| Formula | Case | Functional | Remark | Result |
|---|---|---|---|---|
| clean molybdenum (110) surface | ordered monolayer of the carboxylic acid C19H38O2 (R-COOH → RCOO* + ½ H2, R = octadecyl), areal density 4.77 nm⁻², 1-molecule supercell | BEEF-vdW on rev-vdW-DF2 geometries | not checked against measurements; a carboxylate has bent over, and binds through its carbon too | per-molecule reaction energy ΔE$_{r}$ (from the uncoated surface and gaseous reactant, ΔE$_{r}$ < 0 favorable) -2.73 eV |
| clean monoclinic HfO$_{2}$($\bar{1}$11) | ordered monolayer of the sulfonic acid C12H26O3S (R-SO3H → RSO3* + H*, R = dodecyl, H* on a surface anion), areal density 4.58 nm⁻², 2-molecule supercell | optB88-vdW on rev-vdW-DF2 geometries | not checked against measurements | per-molecule reaction energy ΔE$_{r}$ (from the uncoated surface and gaseous reactant, ΔE$_{r}$ < 0 favorable) -3.73 eV |
| clean copper (111) surface | ordered monolayer of the phosphonic acid C4H11O3P (R-PO(OH)2 → RPO3* + H2, R = butyl), areal density 4.55 nm⁻², 1-molecule supercell | optB88-vdW on rev-vdW-DF2 geometries | not checked against measurements | per-molecule reaction energy ΔE$_{r}$ (from the uncoated surface and gaseous reactant, ΔE$_{r}$ < 0 favorable) -1.20 eV |
| pristine α-Al$_{2}$O$_{3}$(0001) | ordered monolayer of the thiol C6H5F9S (R-SH → RS* + H*, R = 1H,1H,2H,2H-perfluorohexyl, H* on a surface anion), areal density 2.56 nm⁻², 1-molecule supercell | rev-vdW-DF2 | not checked against measurements | per-molecule reaction energy ΔE$_{r}$ (from the uncoated surface and gaseous reactant, ΔE$_{r}$ < 0 favorable) -2.21 eV; area-normalized reaction energy with respect to the uncoated substrate and the vapor (negative values favorable) -5.6 eV/nm² |
| bare TiN(100) | ordered monolayer of the thiol C11H24S (R-SH → RS* + ½ H2, R = undecyl), 3.74 molecules per nm², 1 per cell | BEEF-vdW on rev-vdW-DF2 geometries | not checked against measurements | per-molecule reaction energy ΔE$_{r}$ (from the uncoated surface and gaseous reactant, ΔE$_{r}$ < 0 favorable) -1.31 eV; work function Φ of the uncoated substrate 3.15 eV |
| bare W(110) | ordered monolayer of the phosphonic acid C6H7O3P (R-PO(OH)2 → RPO3* + H2, R = phenyl), 4.72 molecules per nm², 2 per cell | optB88-vdW on rev-vdW-DF2 geometries | not checked against measurements | per-molecule reaction energy ΔE$_{r}$ (from the uncoated surface and gaseous reactant, ΔE$_{r}$ < 0 favorable) -4.01 eV |
| bare Cu2O(111) | ordered monolayer of the phosphonic acid C12H24F3O3P (R-PO(OH)2 → RPO3H* + H*, R = 12,12,12-trifluorododecyl, H* on a surface anion), 2.15 molecules per nm², 2 per cell | optB88-vdW on rev-vdW-DF2 geometries | not checked against measurements; a non-stoichiometric surface may be more stable; a proton has passed between the heads, so the equation gives their average form; includes a rearrangement of the surface | per-molecule reaction energy ΔE$_{r}$ (from the uncoated surface and gaseous reactant, ΔE$_{r}$ < 0 favorable) -3.64 eV |
| adsorbate-free anatase TiO$_{2}$(101) | ordered monolayer of the thiol C18H38S (R-SH → RS* + H*, R = octadecyl, H* on a surface anion), areal density 3.45 nm⁻², 2-molecule supercell | BEEF-vdW on rev-vdW-DF2 geometries | not checked against measurements; protons moved, so the layer isn't quite the equation's product | per-molecule reaction energy ΔE$_{r}$ (from the uncoated surface and gaseous reactant, ΔE$_{r}$ < 0 favorable) -1.71 eV |
| bare Ru(0001) | ordered monolayer of the phosphonic acid C12H27O3P (R-PO(OH)2 → RPO3* + H2, R = dodecyl), 4.54 molecules per nm², 2 per cell | r²SCAN+rVV10 on rev-vdW-DF2 geometries | not checked against measurements | per-molecule reaction energy ΔE$_{r}$ (from the uncoated surface and gaseous reactant, ΔE$_{r}$ < 0 favorable) -3.12 eV; work function Φ of the uncoated substrate 5.16 eV |
| bare Co(0001) | ordered monolayer of the amine C6H7N (R-NH2 → RNH2*, R = phenyl), 3.81 molecules per nm², 2 per cell | BEEF-vdW on rev-vdW-DF2 geometries | not checked against measurements | per-molecule reaction energy ΔE$_{r}$ (from the uncoated surface and gaseous reactant, ΔE$_{r}$ < 0 favorable) -0.59 eV; work function Φ of the uncoated substrate 5.14 eV |
| clean monoclinic ZrO$_{2}$($\bar{1}$11) | ordered monolayer of the thiol C6H6S (R-SH → RS* + H*, R = phenyl, H* on a surface anion), areal density 4.51 nm⁻², 2-molecule supercell | rev-vdW-DF2 | not checked against measurements; protons moved, so the layer isn't quite the equation's product | per-molecule reaction energy ΔE$_{r}$ (from the uncoated surface and gaseous reactant, ΔE$_{r}$ < 0 favorable) -1.29 eV; area-normalized reaction energy with respect to the uncoated substrate and the vapor (negative values favorable) -5.8 eV/nm² |